{"formula": "α-quartz silica", "sg": "P3_221, #154", "case": "boron–arsenic complex (B(Si)–As(Si)), charge 0", "xc": "DFT-r2SCAN", "remark": "such values missed their lab check", "initial-state O 1s BE shift vs. pristine bulk (one atom, 4.3 Å from defect center) [eV]": -0.21, "initial-state Si 2p BE shift vs. pristine bulk (one atom, 4.5 Å from defect center) [eV]": 0.48}